Calculated properties

crystal	space group	functional	direct absorption onset at α = 10 μm⁻¹ [eV]	direct absorption coefficient at 589 nm [per μm]	maximum theoretical PV efficiency for a 0.5-micrometer-thick absorber (direct absorption only) [%]
K2CeTeO6	Fm-3m	r²SCAN shifted to the HSE06 gap	3.75	0.00	0.5
Rb4BaU3O12	Im-3m	r²SCAN shifted to the HSE06 gap	4.21	0.00	0.0
Fr2NaNpCl6	Fm-3m	r²SCAN+rVV10 shifted to the HSE06 gap	4.96	0.00	0.0
Sr2BiNbO6	Pn-3	r²SCAN shifted to the HSE06 gap	3.56	0.00	2.5